rhombohedral arsenic, two-dimensional crystal, 2L
functional: DFT-LDA
remark: doubtful
work function: 4.4 eV
experimental value: As (R-3m): work function 3.75 eV (photoelectric)

CoNiSi2 [P4/mmm], (110) surface, 5.9 Å film
functional: GGA-PBEsol
work function: 4.9 eV

AuBiCuSn(11-20) surface [P3m1], 6.7 Å thin film
functional: GGA-PBE
work function: 4.4 eV

4Hb-TaSe2 [P63/mmc], sheet, 1 layer
functional: optB86b-vdW
work function: 4.8 eV

CMoTi(11-20) surface [P3m1], 7.5 Å thin film
functional: GGA-PBE
work function: 3.5 eV

MoSe2 (molybdenum diselenide), Mo-site vanadium in a sheet, doped with 25% vanadium
functional: GGA-PBEsol
work function: 5.4 eV

As3Bi2Br3In2 [Cm], two-dimensional crystal, 2L
functional: r²SCAN+D4
remark: doubtful
work function: 5.3 eV

PtNiSi2 [Pmn21], (100) surface, 7.0 Å film
functional: RPBE
work function: 4.7 eV